[ωB97M-V/SMD//B3LYP-D4] second transition state in the aqueous cleavage of the Si-Si bond of SiH2-SiH2 in the ring SiH2(SiH2)3 (a cluster model of amorphous silicon) by HF2⁻, 3 further explicit waters, etchant at 1 mol/L, associative path; at this point: Si-Si breaks: Si-Si Wiberg bond order (bond to the leaving group) = 0.47, IAO atomic charge at the Si centre = 0.69 e, IAO charge q(Si) of the leaving atom = -0.21 e
[ωB97M-V/SMD//B3LYP-D4] first intermediate in the aqueous cleavage of the Si-Si bond of Si(OH)3-SiH2OH (a cluster model of silicon) by F⁻, 3 further explicit waters, etchant at 1 mol/L, associative path; at this point: adduct: Si-Si Wiberg bond order (bond to the leaving group) = 0.84, IAO atomic charge at the Si centre = 1.52 e, IAO charge q(Si) of the leaving atom = 0.71 e, Wiberg bond index (WBI) for the new Si-F bond = 0.41
[ωB97M-V/SMD//B3LYP-D4] first transition state in the aqueous oxidation of the Si-Si bond of Si(OH)3-SiH2BH3⁻ (a cluster model of boron-doped silicon) by H2O2, 3 further explicit waters, etchant at 1 mol/L, multistep oxidation; at this point: Si-O forms and 2 H transfers: Si-Si Wiberg bond order (bond to the leaving group) = 0.87, IAO atomic charge at the Si centre = 1.48 e, IAO charge q(Si) of the leaving atom = 0.21 e, Wiberg bond order (WBO) of the forming silicon–oxygen bond = 0.42
[ωB97M-V/SMD//B3LYP-D4] intermediate in the aqueous oxidation of the Si-Si bond of Si(SiH3)2(OH)-SiH3 (a cluster model of silicon) by ClO⁻, 3 further explicit waters, etchant at 1 mol/L, multistep oxidation; at this point: with the bond whole: Si-Si Wiberg bond order (bond to the leaving group) = 0.90, IAO atomic charge at the Si centre = 0.45 e, IAO charge q(Si) of the leaving atom = 0.49 e
[ωB97M-V/SMD//B3LYP-D4] intermediate in the aqueous oxidation of the Si-Si bond of Si(OH)3-SiH3 (a cluster model of silicon) by peracetic acid with HF, 3 further explicit waters, etchant at 1 mol/L, its parts already together, multistep oxidation; at this point: adduct: Si-Si Wiberg bond order (bond to the leaving group) = 0.87, IAO atomic charge at the Si centre = 1.53 e, IAO charge q(Si) of the leaving atom = 0.25 e
[ωB97M-V/SMD//B3LYP-D4] first intermediate in the aqueous cleavage of the Si-Si bond of Si(OH)3-SiH3 (a cluster model of silicon) by F⁻, 2 further explicit waters, etchant at 1 mol/L, associative path; at this point: adduct: Si-Si Wiberg bond order (bond to the leaving group) = 0.86, IAO atomic charge at the Si centre = 1.57 e, IAO charge q(Si) of the leaving atom = 0.25 e, Wiberg bond index (WBI) for the new Si-F bond = 0.42
[ωB97M-V/SMD//B3LYP-D4] first intermediate in the aqueous cleavage of the Si-Si bond of Si(OSiH3)(SiH3)(OH)-SiH3 (a cluster model of silicon with oxygen) by HF2⁻, 3 further explicit waters, etchant at 1 mol/L, associative path; at this point: adduct: Si-Si Wiberg bond order (bond to the leaving group) = 0.92, IAO atomic charge at the Si centre = 1.10 e, IAO charge q(Si) of the leaving atom = 0.33 e, Wiberg bond index (WBI) for the new Si-F bond = 0.29
[ωB97M-V/SMD//B3LYP-D4] second transition state in the aqueous oxidation of the Si-Si bond of Si(OH)-Si across the dimer of a nine-atom cage cut from Si(100) and capped with H (a cluster model of silicon) by peracetic acid, 3 further explicit waters, etchant at 1 mol/L, multistep oxidation; at this point: Si-O forms, Si-Si breaks and O-O breaks: Si-Si Wiberg bond order (bond to the leaving group) = 0.76, IAO atomic charge at the Si centre = 0.78 e, IAO charge q(Si) of the leaving atom = -0.01 e
[ωB97M-V/SMD//B3LYP-D4] first transition state in the aqueous cleavage of the Si-Si bond of Si(OH)3-SiH3 (a cluster model of silicon) by OH⁻, 4 further explicit waters, etchant at 1 mol/L, associative path; at this point: Si-O forms: Si-Si Wiberg bond order (bond to the leaving group) = 0.89, IAO atomic charge at the Si centre = 1.52 e, IAO charge q(Si) of the leaving atom = 0.29 e, Wiberg bond order (WBO) of the forming silicon–oxygen bond = 0.19
[ωB97M-V/SMD//B3LYP-D4] first transition state in the aqueous oxidation of the Si-Si bond of Si(SiH3)2(OH)-SiH3 (a cluster model of silicon) by peracetic acid with HF, 3 further explicit waters, etchant at 1 mol/L, its parts already together, multistep oxidation; at this point: Si-O forms and H transfer: Si-Si Wiberg bond order (bond to the leaving group) = 0.93, IAO atomic charge at the Si centre = 0.64 e, IAO charge q(Si) of the leaving atom = 0.34 e, Wiberg bond order (WBO) of the forming silicon–oxygen bond = 0.29
[ωB97M-V/SMD//B3LYP-D4] first transition state in the aqueous cleavage of the Si-Si bond of Si(GeH3)2(OH)-SiH3 (a cluster model of SiGe) by F⁻, 3 further explicit waters, etchant at 1 mol/L, associative path; at this point: Si-F forms: Si-Si Wiberg bond order (bond to the leaving group) = 0.93, IAO atomic charge at the Si centre = 0.76 e, IAO charge q(Si) of the leaving atom = 0.34 e, Wiberg bond order (WBO) of the forming silicon–fluorine bond = 0.22
[ωB97M-V/SMD//B3LYP-D4] intermediate in the aqueous oxidation of the Si-Si bond of Si(OH)3-SiH3 (a cluster model of silicon) by H2O2 with HF, 3 further explicit waters, etchant at 1 mol/L, its parts already together, multistep oxidation; at this point: adduct: Si-Si Wiberg bond order (bond to the leaving group) = 0.84, IAO atomic charge at the Si centre = 1.52 e, IAO charge q(Si) of the leaving atom = 0.28 e
[ωB97M-V/SMD//B3LYP-D4] second transition state in the aqueous cleavage of the Si-Si bond of SiH2(OH)-SiH2PH2 (a cluster model of phosphorus-doped silicon) by HF2⁻, 3 further explicit waters, etchant at 1 mol/L, associative path; at this point: Si-Si breaks and H transfer: Si-Si Wiberg bond order (bond to the leaving group) = 0.30, IAO atomic charge at the Si centre = 1.33 e, IAO charge q(Si) of the leaving atom = -0.12 e
[ωB97M-V/SMD//B3LYP-D4] first transition state in the aqueous cleavage of the Si-Si bond of SiHF-Si on an edge of a ten-atom cage cut from silicon and capped with H, as on a (100) face (a cluster model of silicon) by OH⁻, 3 further explicit waters, etchant at 1 mol/L, associative path; at this point: Si-O forms and 2 H transfers: Si-Si Wiberg bond order (bond to the leaving group) = 0.96, IAO atomic charge at the Si centre = 0.77 e, IAO charge q(Si) of the leaving atom = 0.01 e, Wiberg bond order (WBO) of the forming silicon–oxygen bond = 0.10
[ωB97M-V/SMD//B3LYP-D4] first transition state in the aqueous cleavage of the Si-Si bond of Si(SiH3)2(OH)-SiH3 (a cluster model of silicon) by HF2⁻, 1 further explicit water, etchant at 1 mol/L, associative path; at this point: Si-F forms: Si-Si Wiberg bond order (bond to the leaving group) = 0.94, IAO atomic charge at the Si centre = 0.67 e, IAO charge q(Si) of the leaving atom = 0.33 e, Wiberg bond order (WBO) of the forming silicon–fluorine bond = 0.20
[ωB97M-V/SMD//B3LYP-D4] first transition state in the aqueous cleavage of the Si-Si bond of Si(SiH3)3-SiH3 (a cluster model of silicon) by water, 3 further explicit waters, in pure water, direct path with no adduct; at this point: Si-O forms, Si-Si breaks and H transfer: Si-Si Wiberg bond order (bond to the leaving group) = 0.36, IAO atomic charge at the Si centre = 0.42 e, IAO charge q(Si) of the leaving atom = -0.10 e, Wiberg bond order (WBO) of the forming silicon–oxygen bond = 0.62
[ωB97M-V/SMD//B3LYP-D4] second transition state in the aqueous oxidation of the Si-Si bond of Si(GeH3)2(OH)-SiH3 (a cluster model of SiGe) by H2O2, 3 further explicit waters, etchant at 1 mol/L, multistep oxidation; at this point: Si-O forms, Si-Si breaks, O-O breaks and H transfer: Si-Si Wiberg bond order (bond to the leaving group) = 0.76, IAO atomic charge at the Si centre = 0.84 e, IAO charge q(Si) of the leaving atom = 0.35 e
[ωB97M-V/SMD//B3LYP-D4] second transition state in the aqueous oxidation of the Si-Si bond of Si(SiH3)F2-SiH3 (a cluster model of silicon) by H2O2 with HF, 3 further explicit waters, etchant at 1 mol/L, its parts already together, multistep oxidation; at this point: Si-O forms, Si-Si breaks, O-O breaks and H transfer: Si-Si Wiberg bond order (bond to the leaving group) = 0.71, IAO atomic charge at the Si centre = 1.28 e, IAO charge q(Si) of the leaving atom = 0.26 e
[ωB97M-V/SMD//B3LYP-D4] the first transition state in the aqueous oxidation of the Si-Si bond of SiF-Si at a corner of a ten-atom cage cut from silicon and capped with H, as on a (111) face (a cluster model of silicon) by H2O2, 3 further explicit waters, etchant at 1 mol/L, multistep oxidation; at this point: Si-O forms and H transfer: Si-Si Wiberg bond order (bond to the leaving group) = 0.93, IAO atomic charge at the Si centre = 0.74 e, IAO charge q(Si) of the leaving atom = 0.18 e, Wiberg bond order (WBO) of the forming silicon–oxygen bond = 0.32
[ωB97M-V/SMD//B3LYP-D4] first transition state in the aqueous cleavage of the Si-Si bond of SiH2(OH)-Si(SiH3)2GeH3 (a cluster model of SiGe) by F⁻, 3 further explicit waters, etchant at 1 mol/L, associative path; at this point: Si-F forms: Si-Si Wiberg bond order (bond to the leaving group) = 0.91, IAO atomic charge at the Si centre = 0.95 e, IAO charge q(Si) of the leaving atom = -0.18 e, Wiberg bond order (WBO) of the forming silicon–fluorine bond = 0.20
[ωB97M-V/SMD//B3LYP-D4] the intermediate in the aqueous oxidation of the Si-Si bond of SiH2(OH)-Si(SiH3)(GeH3)2 (a cluster model of SiGe) by peracetic acid, 3 further explicit waters, etchant at 1 mol/L, multistep oxidation; at this point: adduct: Si-Si Wiberg bond order (bond to the leaving group) = 0.84, IAO atomic charge at the Si centre = 0.97 e, IAO charge q(Si) of the leaving atom = -0.15 e
[ωB97M-V/SMD//B3LYP-D4] the first transition state in the aqueous oxidation of the Si-Si bond of SiF-Si at a corner of a ten-atom cage cut from silicon and capped with H, as on a (111) face (a cluster model of silicon) by peracetic acid, 3 further explicit waters, etchant at 1 mol/L, multistep oxidation; at this point: Si-O forms and H transfer: Si-Si Wiberg bond order (bond to the leaving group) = 0.87, IAO atomic charge at the Si centre = 0.66 e, IAO charge q(Si) of the leaving atom = 0.12 e, Wiberg bond order (WBO) of the forming silicon–oxygen bond = 0.21
[ωB97M-V/SMD//B3LYP-D4] first transition state in the aqueous oxidation of the Si-Si bond of Si(OH)3-SiH3 (a cluster model of silicon) by H2O2 with HCl, 3 further explicit waters, etchant at 1 mol/L, its parts already together, multistep oxidation; at this point: Si-O forms: Si-Si Wiberg bond order (bond to the leaving group) = 0.91, IAO atomic charge at the Si centre = 1.50 e, IAO charge q(Si) of the leaving atom = 0.32 e, Wiberg bond order (WBO) of the forming silicon–oxygen bond = 0.22
[ωB97M-V/SMD//B3LYP-D4] first transition state in the aqueous oxidation of the Si-Si bond of Si(GeH3)(SiH3)(OH)-SiH3 (a cluster model of SiGe) by H2O2, 3 further explicit waters, etchant at 1 mol/L, multistep oxidation; at this point: Si-O forms and H transfer: Si-Si Wiberg bond order (bond to the leaving group) = 0.93, IAO atomic charge at the Si centre = 0.68 e, IAO charge q(Si) of the leaving atom = 0.34 e, Wiberg bond order (WBO) of the forming silicon–oxygen bond = 0.32